Calculated properties

Formula  Space group  System  Functional  Remark  Result
CH₃C(CH)CH₃ on Cu(111)  -  -  rev-vdW-DF2  -  d_min(C–Cu), adsorbate C to surface Cu 2.01 Å; maximum C-C bond length within the adsorbate 1.50 Å
gas-phase reaction WF5(OMe) → WF5 + OMe  -  -  ωB97M-V//PBE0-D3(BJ)  not checked against measurements; unsure, as CCSD(T) disagrees  enthalpy of bond dissociation at 298 K 358.6 kJ mol⁻¹; ΔGr at 298 K and 1 bar 304 kJ mol⁻¹; ΔGr at 500 K and 1 bar 266 kJ mol⁻¹; ΔGr at 700 K and 1 bar 228 kJ mol⁻¹
parallel-stacked 5-layer MoSe₂ with an AbA BcB AbA BcB AbA sequence  -  sites lettered from the bottom, anions in capitals  rev-vdW-DF2 with spin-orbit coupling  not checked against measurements  electrostatic potential offset of layer 2 relative to layer 1 (averaged over each layer's atoms, layers labelled from the bottom) -40.9 mV; electrostatic potential offset of layer 3 relative to layer 2 (averaged over each layer's atoms, layers labelled from the bottom) 50.0 mV; electrostatic potential offset of layer 4 relative to layer 3 (averaged over each layer's atoms, layers labelled from the bottom) -50.0 mV; electrostatic potential offset of layer 5 relative to layer 4 (averaged over each layer's atoms, layers labelled from the bottom) 40.9 mV
a-SiO₂ (4.1 OH/nm²)  -  reaction O-H* + MoO2Cl2 → O-MoO2Cl* + HCl at a full inhibitor layer of tris(dimethylamino)(methyl)silane (bound by SiMe(NMe2)3 + H* → SiC5H15N2* + C2H7N; 1.4 per nm²), less one molecule per cell,, 1.45 nm² cell  r²SCAN+rVV10  one patch of a glass that a learned potential made; the slab has a lower form  reacting H-Cl distance at the transition state 1.56 Å; reacting Mo-O distance at the transition state 2.13 Å; reacting O-H distance at the transition state 1.20 Å; reacting Mo-Cl distance at the transition state 3.20 Å
bare Ru(0001) surface  -  reaction Ru(PhEt)(Et-chd) → Ru(PhEt)* + Et-chd* (Ru(PhEt)(Et-chd) = (1-ethyl-1,4-cyclohexadiene)(ethylbenzene)ruthenium) at a full inhibitor layer of bis(dimethylamino)dimethylsilane (bound by SiMe2(NMe2)2 → SiC6H17N2* + ½ H2; 1.9 per nm²), less one molecule per cell,, 1.57 nm² cell  optB88-vdW//r²SCAN+rVV10  not checked against measurements  transition-state level, with the zero of energy at the separated reactants -0.52 eV; ΔE‡ (from the adsorbed state) 0.77 eV; inhibitor-induced shift in transition-state energy (inhibited minus uninhibited surface, each at its best site) 1.30 eV
KTaO₃ (ilmenite type)  -  stress-free  HSE06 on r²SCAN+rVV10 geometries  not checked against measurements; the ilmenite-type cell's phonons weren't tested  energy relative to perovskite 81.5 meV per formula unit
gas-phase reaction Si2H6 → SiH4 + SiH2  -  -  r²SCAN-D4//PBE0-D3(BJ)  the same calculation in ωB97M-V missed its lab check  298 K enthalpy of reaction 248.5 kJ mol⁻¹
RuO4 adsorbed on bare anatase TiO2(101)  -  coverage 0.86 per nm², intact  r²SCAN+rVV10  -  total Bader charge summed over the adsorbate atoms, net of nuclear charge -0.05 e; E_vac(after adsorption) − E_vac(before adsorption) -0.38 eV
wurtzite gallium(III) nitride  P6₃mc, No. 186  antimony substitutional on gallium, charge +1, spin 1/2, about C3v symmetry, nucleus: Ga with 4 N at 1.92 to 1.97 Å, 3.88 Å from the atom with the most spin, mean of 6 alike  HSE06  -  nuclear quadrupole coupling constant (NQCC) of gallium-69 13.0 MHz; EFG asymmetry parameter η 0.63; Voronoi atomic spin population ρ 0.002 electrons; integrated p spin density inside the atomic PAW sphere -0.001 electrons
rock salt titanium monocarbide  Fm3̄m, No. 225  indium substitutional on titanium  r²SCAN  not checked against measurements  principal value of the isotropic elastic dipole tensor, P (positive = expansive) 12.1 eV
gas-phase dissociative ionization e⁻ + GaMe2Et → GaMe2⁺ + C2H5 + 2 e⁻  -  -  ωB97M-V//ωB97X-D3(BJ)  not checked against measurements  0 K thermochemical threshold energy 8.89 eV
amorphous In-Ga-Zn oxide (In:Ga:Zn = 4:1:1)  -  O atom (bonded to 3 In and 1 Ga; 3.38 Å from the defect) at an O vacancy holding two H (charge 0; as two H on metals; the missing O was bonded to 3 In and 1 Zn; nearest metals In at 2.1 Å, In at 2.1 Å, In at 2.1 Å, In at 3.3 Å and In at 3.8 Å)  HSE06 on r²SCAN geometries  such values missed their lab check; a learned potential made the glass; includes a lasting rearrangement of the glass  C_Q (e²qQ/h) of ¹⁷O -1.97 MHz
B-for-Si substitution at the fluorite CoSi₂ Σ3 (112)[11̄0] STGB  -  one solute atom per 1.04 nm²  RPBE  not checked against measurements; the fracture surfaces are metastable  effect of solute on work of separation, per solute atom, Rice-Wang (positive = cohesion-enhancing, negative = embrittling), ground-state solute site on either fracture surface -0.34 eV
Ru(chd) adsorbed on Al-terminated RuAl(100) precovered with 9.3 Al per nm²  -  1.07 nm² cell, chd: 1,3-cyclohexadiene  r²SCAN+rVV10//rev-vdW-DF2  the same calculation in rev-vdW-DF2 missed its lab check on clean surfaces  ΔEf (vs. Ru(s), CH₄(g), H₂(g)) 4.55 eV; ΔE_ads relative to the clean surface (positive = weaker adsorption) -1.72 eV
net reaction Mo(C₆H₆)₂(gas) + 6 HCHO(gas) → Mo(solid) + 6 C₂H₂(gas) + 6 CO(gas) + 6 H₂(gas)  -  -  ωB97M-V with measured sublimation enthalpies  this method missed its lab check  ΔH_rxn(298 K) 11.02 eV
isolated neutral C–Mn atom pair  -  lowest electronic state found, the interaction energy over the bare nuclei's repulsion  scalar-relativistic r²SCAN  not checked against measurements  screening function χ at an internuclear separation of 0.8 Å 0.0196; screening function χ at an internuclear separation of 0.9 Å 0.0116; screening function χ at an internuclear separation of 1 Å 0.00647; screening function χ at an internuclear separation of 1.1 Å 0.00303; screening function χ at an internuclear separation of 1.2 Å 0.000687; screening function χ at an internuclear separation of 1.3 Å -0.000880
amorphous InGaZnO₄  -  O atom (neighbours Ga at 1.88 Å (which has 4 O), Zn at 1.97 Å (4 O), In at 2.06 Å (4 O); 2.78 Å from the defect) at an O vacancy (charge +2; the missing O was bonded to 3 In and 1 Ga; nearest metals Ga at 2.1 Å, In at 2.3 Å, In at 2.4 Å, In at 2.5 Å and Zn at 3.1 Å), 1 eV broadening, energy scale calibrated to ZnO's measured peak  r²SCAN with half a core hole  such values missed their lab check; a learned potential made the glass; includes a lasting rearrangement of the glass  O K-edge onset energy (σ = 0.25 Mb) 531.53 eV; E_centroid (O K-edge XAS, 528–548 eV) 538.80 eV; O K-edge XANES peak energy (peak 1 of 3) 535.5 eV; O K-edge absorption peak energy (2nd of 3 peaks) 537.6 eV; oxygen K-edge NEXAFS peak position (3rd peak out of 3) 547.4 eV
perovskite SrTiO₃ with 2 In substituting for Ti and 1 O vacancy per 4 formula units  -  lowest arrangement found, stress-free, space group Cm, pseudocubic axes a ≤ b ≤ c, single domain at 0 K and fixed strain  r²SCAN+rVV10 with PBEsol's Born charges and ε∞  this method missed its lab check; omits the quantum motion that keeps real SrTiO3 non-polar  dielectric constant along a between fields of ±1 MV/cm 26.3; induced dipole moment per unit volume along a at 1 MV/cm 2.24 μC/cm²; energy stored per unit volume at 1 MV/cm in the a direction 1.13 J/cm³
a-Al₂O₃ (7.2 OH/nm²)  -  reaction O-H* + WCl5 → O-WCl4* + HCl at a full inhibitor layer of acetic acid (bound by AcOH + OH* → C2H3O2* + H2O; 5.4 per nm²), 1.11 nm² cell, gas at 10 Pa  transition-state theory on optB88-vdW//r²SCAN+rVV10  not checked against measurements; a surface atom is drawn up, over an unknown barrier; an unconfirmed saddle; one patch of a glass that a learned potential made; other bonds change too; the reference layer relaxed to a lower form; the slab has a lower form; with estimated vibrations  log10 of the net rate per site in s⁻¹ at 250 °C, for this reaction in the absence of competing ones -15.1; log10 of the net rate per site in s⁻¹ at 400 °C, for this reaction in the absence of competing ones -11.9; log10 of the net rate per site in s⁻¹ at 550 °C, for this reaction in the absence of competing ones -9.8
Ir (iridium)  Fm3̄m, No. 225  Au solute substituting for Ir at the 60° dislocation with Burgers vector 1/2⟨110⟩, Burgers vector 1/2⟨110⟩, line along ⟨110⟩, glide plane (111), one defect per 8.1 Å of line  RPBE on PBEsol geometries  the same calculation in r2SCAN missed its lab check in other metals  binding energy to the dislocation (positive = attractive) 0.77 eV
rock-salt LuS  Fm-3m  r2SCAN structure  r²SCAN with spin–orbit coupling  -  mean Fermi velocity vF 10.4 ×10⁵ m/s
adsorbate-free Ge-terminated Si(001) surface with 2×1 periodicity  -  reaction GeH4(g) → GeH3* + H* (dissociative adsorption) at the two atoms of one dimer (bare Ge and bare Ge), 2.36 nm² cell  rev-vdW-DF2//r²SCAN+rVV10  r2SCAN+rVV10 missed its lab check on barriers  transition-state energy relative to the adsorbed state 0.68 eV; ΔE‡ measured from the infinitely separated reactants 0.35 eV; energy barrier of the reverse step 1.77 eV; maximum uphill energy along the reaction pathway, from any state to any later one 0.68 eV
wurtzite-type Al₀.₇₅Sc₀.₂₅N with zinc substituted on 8.33% and zirconium on 8.33% of the cation sites  -  stress-free, one quasi-random Al28Sc12Zr4Zn4N48 cell  HSE06  -  stiffened longitudinal acoustic velocity along c 8.22 km/s
monoclinic HfO2  P21/c  interstitial C, charge +4, atom: O with 1 C at 1.39 Å and 3 Hf at 2.22 to 2.81 Å, 1.4 Å from the defect  r²SCAN ΔSCF  such values missed their lab check  O 1s XPS chemical shift vs. the equivalent site in the defect-free crystal 3.02 eV; O 1s XPS chemical shift vs. the mean of all oxygen sites in the defect-free crystal 2.77 eV; initial-state contribution to the O 1s core-level shift relative to the same site in the perfect crystal 2.55 eV; final-state relaxation contribution to the O 1s BE shift from the perfect-lattice value at the same site 0.47 eV
initially bare NiAl(110), after adsorbing 17.3 F per nm²  -  0.92 nm² cell  r²SCAN+rVV10  a rebuilt layer, which a real surface needn't reach; this method missed its lab check on level shifts  E_vac − EF 5.43 eV; ΔWF vs. unmodified surface 0.55 eV
anatase (TiO₂)_8 containing 2 substitutional Sn at Ti positions  -  one quasi-random cell, stress-free, space group C2/m  PBEsol  not checked against measurements  lowest zone-center optical phonon frequency of the 24-atom cell without LO-TO splitting 54 cm-1; highest optic-mode wavenumber at the Brillouin-zone centre (cell of 24 atoms, LO–TO splitting omitted) 796 cm-1
SiH transfer from adsorbed cyclo[CH(SiH)CHCHCHCH] to the Si-terminated (011) surface of MnP-type RhSi (indexed with b < a < c) to leave adsorbed Cp  -  -  harmonic transition-state theory on r²SCAN+rVV10//rev-vdW-DF2  the same calculation in rev-vdW-DF2 missed its lab check on barriers  log10(k1/s⁻¹), forward step, T = 200 °C 6.1; log10(k1/s⁻¹), forward step, T = 300 °C 7.3; log10(k1/s⁻¹), forward step, T = 400 °C 8.2; log10 of the site-normalized backward rate constant in s⁻¹ at unit coverages, 300 °C 10.6
one Pt atom on free-standing monolayer 1T-HfSe2 with two Se vacancies, one in each face and as close as they can be  -  at the transition state for passing through  r²SCAN+rVV10  -  out-of-plane distance from the centre plane of the sheet 0.19 Å; Pt Bader charge -1.12 e; nearest-neighbor Pt–Hf distance 2.52 Å; sheet deformation energy 0.48 eV
polar orthorhombic (Pca21) HfO2 with Lu on 12.5% of the cation sites and Ta on 12.5% of the cation sites  -  stress-free, one quasi-random Hf24Lu4Ta4O64 cell, lowest unconstrained path found for polarization reversal in 32 formula units  r²SCAN+rVV10  not checked against measurements  ferroelectric switching barrier 51.2 meV per formula unit
a-GaZnO (Ga:Zn = 5:1)  -  Ga atom (bonded to 4 O at 1.79 to 1.87 Å), defect-free, quenched sample 2  LAK on r²SCAN geometries  such values missed their lab check; a learned potential made the glass  NQCC C_Q for Ga-71 -17.9 MHz
the second transition state in the aqueous cleavage of the Si-Si bond of SiH3-SiH3 (a cluster model of silicon) by HF2⁻ with NH4⁺  -  3 further explicit waters, etchant at 1 mol/L, its parts already together, associative path; at this point: Si-Si breaks and H transfer  B3LYP-D4/C-PCM  -  length of the Si–Si bond to the leaving group 2.589 Å; imaginary frequency magnitude 220 cm-1
reaction Pt(CO)₂(OH₂)⁺(g) → Pt(CO)₂⁺(g) + H₂O(g)  -  -  ωB97M-V//ωB97X-D3(BJ)  not checked against measurements; a structure keeps a stray imaginary mode  fragmentation energy at 0 K 1.05 eV